Relaxed structures from a DFT study of these cases:
- Al on Zn's site with added H near the interface of amorphous Al2O3 on ZnO(11-20)
- Al on Zn's site near the interface of amorphous Al2O3 on ZnO(11-20)

They can include metastable forms and reference structures, such as a clean host or a free molecule. Learned potentials proposed many of the starting structures, and made any amorphous part.

A periodic cell (Al50HO139Zn64, charge -1), relaxed in r2SCAN:
254
Lattice="11.2082 0 0 0 10.4233 0 0 0 24.4161" pbc="T T T"
Zn 7.529 2.726 0.258
O 3.942 7.186 0.513
O 9.675 1.754 0.595
Zn 3.827 5.187 0.623
O 7.564 10.081 0.582
Zn 9.556 10.223 0.593
O 7.536 4.648 0.678
O 3.784 2.107 0.839
Zn 1.868 2.649 0.811
O 1.869 4.649 0.754
O 9.47 7.308 0.837
Zn 1.994 7.948 0.77
Zn 7.635 7.965 0.82
O 1.993 9.85 0.798
Zn 3.74 0.103 0.943
Zn 9.294 5.278 0.933
O 6.735 2.113 2.164
Zn 6.632 5.235 2.244
Zn 6.733 0.157 2.298
Zn 10.352 2.55 2.258
O 4.729 4.675 2.283
O 6.68 7.232 2.345
Zn 4.824 7.832 2.26
O 4.882 9.82 2.328
O 10.385 9.796 2.339
Zn 1.033 0.009 2.358
O 1.04 1.994 2.401
Zn 4.892 2.711 2.386
O 10.402 4.55 2.352
O 1.127 7.214 2.419
Zn 10.481 7.843 2.431
Zn 1.028 5.262 2.462
Zn 7.63 2.644 3.84
O 3.902 1.982 3.903
O 9.488 1.986 3.922
O 7.572 4.616 3.896
O 3.901 7.215 3.888
O 7.619 9.811 3.88
Zn 3.907 0.004 3.96
Zn 9.483 0.012 3.965
Zn 2.025 2.585 4.017
O 2.019 4.564 3.969
Zn 3.864 5.239 3.961
Zn 9.442 5.192 3.983
O 9.482 7.173 3.983
Zn 7.618 7.829 3.964
Zn 2.048 7.877 4.019
O 2.026 9.844 3.981
O 6.717 1.963 5.46
Zn 4.849 2.587 5.529
O 4.813 4.57 5.548
Zn 6.683 5.193 5.546
Zn 4.836 7.774 5.546
O 4.854 9.74 5.522
Zn 6.702 10.411 5.53
Zn 1.096 0.007 5.623
O 1.115 1.982 5.646
Zn 10.442 2.567 5.56
O 10.41 4.546 5.552
Zn 1.051 5.209 5.564
O 1.081 7.187 5.578
O 6.707 7.17 5.577
Zn 10.428 7.812 5.591
O 10.429 9.79 5.57
O 3.951 1.848 7.066
O 9.461 1.92 7.145
Zn 7.596 2.549 7.125
O 7.654 4.527 7.118
O 1.984 4.622 7.14
O 7.631 9.756 7.136
Zn 3.878 5.138 7.21
Zn 9.522 5.139 7.208
O 3.913 7.128 7.157
O 9.504 7.12 7.185
Zn 2.036 7.723 7.22
Zn 7.646 7.784 7.197
O 2.033 9.696 7.181
Zn 3.901 10.329 7.152
Zn 9.501 10.37 7.222
Zn 2.087 2.595 7.306
O 6.656 1.92 8.743
Zn 6.761 5.159 8.743
O 4.849 9.683 8.748
O 0.987 1.801 8.809
Zn 10.401 2.499 8.769
Zn 4.745 2.577 8.759
H 2.952 3.239 8.807
O 10.454 4.483 8.816
O 4.912 4.599 8.801
O 6.752 7.136 8.835
Zn 4.863 7.714 8.779
Zn 10.457 7.702 8.797
O 10.408 9.668 8.825
Zn 1.078 10.291 8.801
Zn 6.692 10.361 8.772
Zn 1.137 5.095 8.852
O 1.115 7.093 8.851
Zn 2.172 2.581 10.246
Zn 7.642 2.49 10.327
O 7.681 4.47 10.321
O 7.663 9.673 10.339
O 9.494 1.805 10.393
Zn 3.891 5.096 10.407
O 9.551 7.047 10.416
O 3.961 7.088 10.413
Zn 2.085 7.676 10.448
Zn 7.691 7.71 10.449
O 2.049 9.642 10.37
Zn 3.903 10.314 10.352
O 4.05 1.83 10.467
Zn 9.555 5.052 10.478
Zn 9.542 10.238 10.51
O 1.983 4.63 10.563
O 1.28 1.804 11.945
Zn 10.591 2.349 11.898
O 4.922 9.693 11.931
O 6.809 1.813 12.044
Zn 6.799 5.063 11.982
Zn 4.883 7.712 12.034
Zn 6.804 10.21 12.049
Zn 4.912 2.489 12.074
O 10.511 4.31 12.076
O 4.898 4.511 12.089
Zn 10.464 7.617 12.056
Zn 1.202 10.222 12.062
O 6.74 7.05 12.223
O 10.522 9.607 12.165
Zn 1.125 5.132 12.266
O 1.21 7.189 12.256
O 7.995 4.123 13.143
O 9.234 6.49 13.183
O 8.085 9.253 13.161
O 2.638 9.446 13.217
O 9.341 1.517 13.402
O 3.694 1.606 13.365
Al 2.128 2.412 13.434
Al 7.787 2.428 13.415
O 2.487 4.164 13.381
O 3.763 6.791 13.398
Al 4.149 10.325 13.493
Al 9.654 4.804 13.625
Al 4.012 5.029 13.612
Al 7.869 7.55 13.553
Al 2.305 7.78 13.579
Al 9.619 9.94 13.865
O 0.241 5.505 14.332
O 0.679 2.806 14.359
O 5.529 9.998 14.458
O 11.13 0.244 14.596
Al 10.453 1.935 14.822
O 6.834 1.987 14.821
O 9.98 8.329 14.772
O 4.918 4.183 14.858
O 9.566 3.673 15.043
Al 11.17 7.044 15.122
O 1.389 8.101 15.103
Al 1.322 4.292 15.331
O 7.549 7.346 15.316
Al 6.804 0.255 15.373
O 8.57 10.336 15.51
O 2.787 5.555 15.664
Al 1.015 9.847 15.718
O 2.457 0.322 15.843
Al 6.176 3.215 15.934
O 2.461 3.048 16.074
O 6.869 4.869 16.244
Al 9.011 7.872 16.228
Al 3.806 4.146 16.294
O 5 7.71 16.328
Al 6.348 6.553 16.412
O 10.145 1.815 16.587
O 10.305 6.691 16.616
Al 9.949 3.572 16.77
Al 3.158 1.536 16.919
O 4.711 2.668 16.935
O 0.313 4.401 16.852
Al 3.449 6.744 16.957
O 6.358 0.072 17.062
Al 9.455 0.197 17.084
O 11.083 9.729 17.205
O 7.311 2.764 17.343
O 4.527 5.369 17.5
Al 5.03 9.144 17.622
O 1.732 6.794 17.72
O 8.705 8.793 17.68
O 3.995 0.11 17.933
Al 7.415 4.59 17.916
Al 0.166 5.914 17.961
O 7.188 6.573 18.016
O 9.184 4.445 18.143
Al 7.02 1.279 18.216
O 3.86 7.917 18.381
O 2.157 1.599 18.523
O 8.674 0.75 18.616
O 2.777 4.167 18.942
Al 7.59 8.082 18.867
Al 11.103 9.043 18.86
Al 1.323 3.063 19.137
Al 4.503 4.503 19.064
O 10.688 7.319 19.121
Al 2.351 7.648 19.133
O 6.145 9.094 19.145
Al 2.841 0.133 19.231
O 6.261 4.172 19.239
O 1.63 9.242 19.313
O 10.86 2.398 19.366
O 0.372 4.765 19.392
Al 9.964 3.964 19.736
O 6.29 1.483 19.915
Al 9.68 1.275 20.084
O 10.386 9.963 20.197
O 8.643 2.789 20.316
Al 5.726 10.261 20.434
Al 6.969 3.14 20.524
O 2.194 6.657 20.497
O 8.16 7.738 20.496
Al 9.806 6.967 20.638
Al 2.341 4.82 20.701
O 3.928 10.296 20.688
O 4.207 4.744 20.816
O 1.729 3.077 20.92
O 9.473 5.241 20.909
O 6.885 4.393 21.812
O 11.036 7.642 21.768
O 6.651 9.667 21.83
O 1.384 0.174 22.04
O 10.143 1.193 21.978
Al 10.879 9.947 21.959
Al 5.301 5.098 22.127
O 5.464 6.859 22.146
Al 1.609 7.117 22.148
Al 7.11 7.803 22.111
Al 1.642 1.98 22.23
O 1.845 5.302 22.389
Al 3.144 10.128 22.355
Al 8.649 4.954 22.509
O 2.936 8.289 22.548
O 3.303 1.594 22.722
O 8.479 6.804 22.787
O 8.788 3.314 23.119
Al 10.122 2.28 23.382
Al 4.585 7.941 23.411
O 10.161 9.238 23.437
O 0.676 2.769 23.527
O 4.635 4.19 23.518
O 6.128 1.593 23.613
O 10.304 5.339 23.596
Al 10.222 7.379 23.552
O 4.522 9.828 23.583
Al 6.365 10.183 23.598
Al 4.558 2.413 23.67
Al 0.845 5.118 23.786
O 6.397 8.268 23.803
O 0.871 7.017 23.92

A periodic cell (Al50HO139Zn64, net moment 1 μB), relaxed in r2SCAN:
254
Lattice="11.2082 0 0 0 10.4233 0 0 0 24.4161" pbc="T T T"
Zn 7.504 2.72 0.249
O 3.931 7.175 0.514
O 9.693 1.739 0.593
Zn 3.819 5.176 0.613
O 7.558 10.066 0.581
Zn 9.552 10.21 0.592
O 7.533 4.63 0.697
Zn 1.862 2.635 0.799
O 1.859 4.632 0.755
O 9.462 7.29 0.842
Zn 1.978 7.924 0.769
Zn 7.627 7.944 0.811
O 1.987 9.825 0.807
Zn 3.732 0.085 0.933
O 3.779 2.093 0.854
Zn 9.294 5.258 0.939
O 6.717 2.098 2.167
Zn 6.727 0.142 2.292
Zn 10.354 2.533 2.256
O 4.719 4.66 2.279
Zn 6.624 5.223 2.252
O 6.67 7.219 2.348
Zn 4.816 7.829 2.25
O 4.87 9.819 2.338
O 10.38 9.781 2.345
O 1.047 1.979 2.398
Zn 4.875 2.695 2.409
O 10.399 4.531 2.368
O 1.119 7.194 2.434
Zn 10.473 7.826 2.431
Zn 1.028 10.414 2.357
Zn 1.025 5.242 2.467
Zn 7.621 2.635 3.823
O 9.475 1.971 3.921
O 7.577 4.606 3.911
Zn 3.852 5.248 3.935
O 3.9 7.223 3.895
O 7.612 9.79 3.879
Zn 3.904 0.004 3.965
O 3.919 1.992 3.981
Zn 2.03 2.579 3.999
O 2.011 4.559 4
Zn 9.453 5.176 3.997
O 9.484 7.156 3.998
Zn 7.619 7.808 3.958
Zn 2.038 7.856 4.027
O 2.027 9.826 3.987
Zn 9.473 10.418 3.962
O 6.737 1.919 5.452
O 4.799 4.601 5.53
Zn 6.685 5.201 5.544
Zn 4.831 7.788 5.545
Zn 6.712 10.372 5.531
O 1.068 1.957 5.601
Zn 4.863 2.597 5.605
Zn 10.403 2.569 5.551
O 10.429 4.547 5.584
Zn 1.082 5.183 5.621
O 1.095 7.162 5.618
O 6.699 7.176 5.586
Zn 10.432 7.792 5.598
O 4.839 9.762 5.555
O 10.414 9.772 5.579
Zn 1.073 10.404 5.602
Zn 7.609 2.554 7.133
O 7.665 4.557 7.135
O 7.643 9.731 7.143
O 3.844 1.889 7.169
O 9.483 1.932 7.185
Zn 2.005 2.565 7.221
H 5.774 3.181 7.157
O 2.029 4.542 7.225
Zn 3.892 5.178 7.186
Zn 9.532 5.155 7.229
O 9.517 7.133 7.214
O 3.904 7.153 7.173
Zn 2.029 7.764 7.243
Zn 7.648 7.758 7.208
O 2.013 9.738 7.199
Zn 3.886 10.345 7.168
Zn 9.501 10.371 7.229
Zn 4.903 2.555 8.724
O 6.772 1.852 8.813
Zn 10.448 2.506 8.804
O 10.457 4.486 8.833
O 4.825 4.557 8.819
Zn 6.71 5.147 8.751
O 6.725 7.121 8.849
Zn 4.853 7.748 8.795
Zn 10.465 7.746 8.818
O 4.855 9.719 8.757
O 10.444 9.722 8.842
Zn 6.735 10.306 8.795
Zn 1.094 10.37 8.824
O 1.123 1.926 8.864
Zn 1.11 5.123 8.871
O 1.124 7.108 8.875
O 7.669 4.469 10.309
Zn 3.899 10.373 10.344
O 9.591 1.81 10.444
O 3.998 1.937 10.35
Zn 7.736 2.49 10.379
Zn 3.898 5.132 10.442
O 9.558 7.049 10.416
O 3.945 7.11 10.422
O 2.046 9.709 10.394
O 7.702 9.65 10.361
Zn 2.118 2.528 10.468
O 2.034 4.518 10.492
Zn 9.545 5.057 10.491
Zn 2.079 7.744 10.465
Zn 7.693 7.688 10.464
Zn 9.573 10.238 10.555
O 4.926 9.727 11.896
O 6.794 1.812 12.031
Zn 10.645 2.352 12.007
Zn 4.893 2.477 12.034
Zn 6.809 5.067 11.986
Zn 4.873 7.737 12.047
O 1.319 1.776 12.132
O 10.525 4.329 12.075
O 4.907 4.498 12.068
Zn 10.464 7.592 12.076
Zn 1.2 10.227 12.141
Zn 6.817 10.206 12.057
Zn 1.153 5.08 12.225
O 6.722 7.049 12.225
O 1.221 7.142 12.235
O 10.529 9.577 12.203
O 8.008 4.111 13.119
O 9.214 6.489 13.188
O 8.078 9.239 13.171
O 2.671 9.398 13.199
O 9.308 1.517 13.412
O 3.744 1.599 13.356
Al 7.758 2.427 13.418
O 2.479 4.163 13.375
O 3.763 6.769 13.396
Al 4.161 10.312 13.485
Al 9.656 4.807 13.642
Al 4.02 5.011 13.574
Al 7.847 7.541 13.57
Al 2.298 7.746 13.578
Al 2.19 2.392 13.74
Al 9.592 9.925 13.899
O 0.208 5.531 14.346
O 0.575 2.862 14.351
O 5.543 9.963 14.438
O 11.1 0.249 14.606
Al 10.396 1.938 14.841
O 6.791 1.988 14.814
O 4.92 4.215 14.848
O 9.939 8.321 14.828
O 9.517 3.697 15.079
O 1.368 8.107 15.089
Al 11.148 7.057 15.152
Al 1.275 4.333 15.304
O 7.51 7.316 15.322
Al 6.788 0.255 15.374
O 8.551 10.37 15.509
O 2.432 0.355 15.721
O 2.727 5.541 15.709
Al 0.992 9.847 15.71
O 2.516 2.978 15.769
Al 6.162 3.215 15.942
Al 3.781 4.147 16.25
O 6.868 4.852 16.25
O 4.964 7.707 16.323
Al 8.967 7.793 16.266
Al 6.295 6.521 16.422
O 10.133 1.81 16.605
O 10.294 6.645 16.639
Al 9.959 3.567 16.788
Al 3.163 1.502 16.854
O 4.655 2.679 16.925
O 0.355 4.356 16.883
Al 3.429 6.74 16.976
O 6.328 0.07 17.059
Al 9.444 0.177 17.084
O 11.088 9.727 17.208
O 7.277 2.745 17.351
O 4.542 5.37 17.464
Al 5.018 9.125 17.617
O 1.718 6.818 17.733
O 8.698 8.788 17.675
O 3.934 0.07 17.859
Al 7.418 4.574 17.916
Al 0.172 5.908 17.986
O 7.189 6.579 18
Al 7.015 1.258 18.223
O 9.186 4.433 18.153
O 2.141 1.609 18.429
O 3.868 7.894 18.406
O 8.666 0.732 18.619
O 2.767 4.164 18.872
Al 7.577 8.084 18.869
Al 11.096 9.035 18.864
Al 4.495 4.496 19.035
Al 1.312 3.056 19.103
O 10.675 7.311 19.128
O 6.133 9.102 19.139
Al 2.823 0.152 19.196
O 6.252 4.173 19.233
Al 2.352 7.662 19.151
O 1.624 9.255 19.311
O 10.855 2.39 19.369
O 0.379 4.757 19.415
Al 9.957 3.952 19.751
O 6.275 1.477 19.912
Al 9.671 1.264 20.085
O 10.377 9.952 20.201
O 8.631 2.778 20.315
Al 5.714 10.258 20.439
Al 6.956 3.134 20.519
O 2.175 6.652 20.495
O 8.142 7.729 20.496
Al 9.789 6.959 20.645
Al 2.312 4.814 20.67
O 3.908 10.313 20.659
O 4.18 4.737 20.783
O 1.76 3.045 20.875
O 9.46 5.231 20.914
O 6.863 4.382 21.808
O 11.022 7.625 21.774
O 6.634 9.656 21.83
O 1.372 0.173 22.037
O 10.132 1.185 21.978
Al 10.87 9.94 21.964
Al 5.272 5.086 22.105
O 5.445 6.847 22.142
Al 7.092 7.788 22.112
Al 1.638 1.981 22.213
Al 1.594 7.097 22.151
Al 3.129 10.121 22.341
O 1.82 5.275 22.368
Al 8.63 4.943 22.513
O 2.92 8.281 22.538
O 3.289 1.586 22.732
O 8.463 6.792 22.789
O 8.765 3.3 23.122
Al 10.11 2.276 23.378
Al 4.568 7.93 23.405
O 10.159 9.224 23.443
O 0.666 2.793 23.502
O 4.614 4.178 23.504
O 6.115 1.581 23.62
O 10.287 5.32 23.599
Al 10.217 7.361 23.554
O 4.507 9.818 23.574
Al 6.353 10.17 23.598
Al 4.546 2.403 23.675
Al 0.831 5.071 23.772
O 6.38 8.256 23.805
O 0.865 6.986 23.921

A periodic cell (Al50HO139Zn64, charge +1), relaxed in r2SCAN:
254
Lattice="11.2082 0 0 0 10.4233 0 0 0 24.4161" pbc="T T T"
Zn 7.494 2.703 0.178
O 3.926 7.175 0.506
O 9.666 1.751 0.583
Zn 3.804 5.179 0.594
O 7.548 10.072 0.578
Zn 9.544 10.217 0.574
O 3.767 2.098 0.832
Zn 1.853 2.63 0.767
O 7.571 4.522 0.846
O 1.851 4.631 0.752
O 9.457 7.282 0.84
Zn 1.973 7.93 0.753
Zn 7.631 7.949 0.791
O 1.979 9.828 0.804
Zn 3.724 0.089 0.912
Zn 9.304 5.252 0.92
O 6.647 2.05 2.204
Zn 10.374 2.543 2.222
Zn 4.795 7.832 2.233
Zn 6.699 0.102 2.284
O 4.699 4.678 2.284
Zn 6.585 5.272 2.265
O 6.664 7.243 2.344
O 4.845 9.814 2.332
O 10.364 9.796 2.337
Zn 1.02 10.407 2.348
O 1.036 1.976 2.374
Zn 4.832 2.716 2.379
O 10.396 4.533 2.385
O 1.114 7.203 2.429
Zn 10.473 7.839 2.414
Zn 1.025 5.253 2.458
Zn 7.78 2.797 3.496
O 3.866 1.981 3.927
O 9.462 1.993 3.926
O 7.578 4.639 3.946
Zn 3.833 5.282 3.937
O 3.894 7.244 3.896
O 7.612 9.806 3.882
Zn 9.479 0.002 3.958
Zn 1.982 2.595 3.971
O 2.005 4.571 4.005
Zn 9.479 5.221 4.008
O 9.488 7.187 3.998
Zn 7.621 7.805 3.954
Zn 2.024 7.865 4.025
O 2.006 9.833 3.987
Zn 3.883 10.413 3.955
Zn 4.647 2.711 5.522
O 4.798 4.637 5.548
Zn 6.718 10.232 5.529
O 1.09 1.974 5.608
Zn 10.434 2.594 5.553
O 10.424 4.565 5.596
Zn 1.083 5.2 5.634
Zn 6.679 5.225 5.578
O 1.096 7.178 5.625
O 6.697 7.205 5.594
Zn 4.811 7.792 5.555
Zn 10.438 7.817 5.605
O 4.817 9.773 5.556
O 10.409 9.796 5.575
Zn 1.072 10.419 5.608
O 6.491 1.839 5.923
H 6.024 1.56 6.733
O 9.569 1.926 7.197
O 3.913 1.954 7.184
Zn 2.026 2.571 7.244
O 2.03 4.548 7.227
O 7.654 4.59 7.158
Zn 3.879 5.208 7.219
Zn 9.544 5.194 7.247
O 3.902 7.176 7.186
O 9.522 7.161 7.217
Zn 7.651 7.764 7.238
O 7.651 9.742 7.17
O 2.015 9.766 7.203
Zn 3.874 10.382 7.178
Zn 9.516 10.364 7.248
Zn 7.801 2.669 7.297
Zn 2.026 7.788 7.255
O 6.745 1.913 8.787
Zn 10.5 2.518 8.848
Zn 4.872 2.575 8.813
O 4.841 4.545 8.799
O 10.457 4.494 8.836
Zn 6.703 5.178 8.791
Zn 4.852 7.787 8.808
Zn 10.47 7.756 8.839
O 4.86 9.76 8.754
Zn 6.742 10.339 8.826
Zn 1.1 10.372 8.848
O 1.161 1.928 8.881
Zn 1.113 5.133 8.883
O 1.126 7.115 8.875
O 6.72 7.145 8.865
O 10.45 9.73 8.856
O 7.673 4.469 10.314
O 9.586 1.818 10.444
O 3.987 1.927 10.407
Zn 7.726 2.491 10.403
Zn 3.912 5.135 10.441
O 3.952 7.111 10.416
O 9.553 7.054 10.419
O 2.049 9.699 10.402
O 7.701 9.674 10.373
Zn 3.894 10.368 10.368
Zn 2.119 2.536 10.514
O 2.046 4.524 10.489
Zn 9.546 5.063 10.509
Zn 2.082 7.736 10.479
Zn 7.693 7.71 10.489
Zn 9.577 10.244 10.577
O 4.927 9.717 11.9
O 6.796 1.811 12.041
Zn 10.645 2.348 12.024
Zn 6.814 5.07 12
Zn 4.897 2.48 12.082
O 10.533 4.326 12.075
O 4.914 4.499 12.064
Zn 10.466 7.589 12.085
Zn 4.874 7.732 12.056
Zn 6.81 10.205 12.091
O 1.316 1.766 12.15
Zn 1.16 5.075 12.234
O 6.726 7.05 12.226
O 1.222 7.135 12.236
O 10.536 9.572 12.204
Zn 1.204 10.221 12.158
O 8.019 4.106 13.113
O 9.216 6.483 13.183
O 8.092 9.23 13.164
O 2.676 9.387 13.2
O 9.312 1.514 13.412
O 3.746 1.587 13.378
Al 7.766 2.427 13.428
O 2.486 4.15 13.366
O 3.764 6.762 13.393
Al 4.162 10.302 13.497
Al 9.664 4.804 13.646
Al 4.019 5.006 13.573
Al 7.853 7.538 13.575
Al 2.299 7.737 13.583
Al 2.195 2.383 13.772
Al 9.598 9.918 13.904
O 0.21 5.529 14.348
O 0.572 2.864 14.355
O 5.566 9.957 14.421
O 11.106 0.246 14.604
Al 10.399 1.932 14.845
O 6.793 1.988 14.817
O 4.924 4.208 14.842
O 9.94 8.314 14.83
O 9.514 3.693 15.08
O 1.372 8.105 15.092
Al 11.153 7.056 15.157
Al 1.273 4.331 15.308
O 7.512 7.314 15.323
Al 6.795 0.254 15.374
O 8.556 10.369 15.505
O 2.44 0.358 15.704
O 2.728 5.536 15.701
Al 0.999 9.847 15.708
O 2.521 2.974 15.758
Al 6.165 3.215 15.943
Al 3.783 4.147 16.245
O 6.869 4.853 16.246
O 4.963 7.709 16.314
Al 8.968 7.784 16.27
Al 6.292 6.52 16.419
O 10.133 1.807 16.607
O 10.296 6.637 16.639
Al 3.17 1.5 16.849
Al 9.958 3.562 16.788
O 4.656 2.682 16.926
O 0.358 4.347 16.888
Al 3.431 6.74 16.968
O 6.33 0.068 17.055
Al 9.446 0.173 17.083
O 11.095 9.73 17.204
O 7.28 2.747 17.351
O 4.546 5.372 17.454
Al 5.021 9.121 17.612
O 1.723 6.817 17.725
O 8.705 8.789 17.674
O 3.936 0.067 17.85
Al 7.42 4.579 17.911
Al 0.179 5.906 17.982
O 7.194 6.582 17.995
Al 7.015 1.258 18.217
O 9.189 4.435 18.151
O 2.142 1.607 18.417
O 3.873 7.892 18.402
O 8.665 0.732 18.617
O 2.765 4.163 18.857
Al 7.58 8.087 18.866
Al 11.104 9.042 18.857
Al 4.493 4.494 19.022
Al 1.312 3.054 19.086
O 10.688 7.318 19.117
Al 2.355 7.663 19.142
O 6.136 9.101 19.136
Al 2.825 0.152 19.186
O 6.252 4.179 19.227
O 1.629 9.256 19.308
O 10.854 2.391 19.36
O 0.385 4.761 19.417
Al 9.962 3.954 19.741
O 6.275 1.479 19.907
Al 9.669 1.266 20.075
O 10.378 9.954 20.196
O 8.634 2.785 20.317
Al 5.714 10.259 20.43
Al 6.954 3.135 20.503
O 2.172 6.656 20.487
O 8.147 7.73 20.497
Al 9.799 6.968 20.621
Al 2.299 4.816 20.651
O 3.908 10.314 20.652
O 4.172 4.734 20.772
O 1.756 3.044 20.863
O 9.463 5.243 20.895
O 6.86 4.382 21.801
O 11.014 7.622 21.772
O 6.629 9.655 21.826
O 1.365 0.173 22.034
O 10.121 1.185 21.977
Al 10.863 9.941 21.958
Al 5.265 5.09 22.085
O 5.44 6.85 22.134
Al 1.592 7.098 22.138
Al 7.087 7.787 22.101
Al 1.632 1.979 22.195
Al 3.123 10.121 22.325
O 1.821 5.276 22.36
Al 8.628 4.95 22.47
O 2.915 8.282 22.535
O 3.284 1.588 22.717
O 8.439 6.778 22.803
O 8.766 3.323 23.116
Al 10.105 2.284 23.364
Al 4.561 7.93 23.393
O 10.149 9.221 23.438
O 0.661 2.788 23.494
O 4.623 4.185 23.501
Al 10.212 7.357 23.544
O 6.109 1.582 23.618
O 10.288 5.324 23.592
O 4.501 9.822 23.567
Al 6.345 10.165 23.588
Al 4.538 2.409 23.654
Al 0.832 5.081 23.763
O 6.371 8.256 23.802
O 0.862 6.988 23.915
